Calculated properties

Crystal	Symmetry	System	Theory	Remark	Hole mass (harmonic mean over directions) [m_e]
F6FeKRb2	Fm-3m	cell parameters taken from Rb2KScF6	r2SCAN	doubtful	3.574
yttrium monoaluminate	R32	-	r2SCAN	doubtful	1.700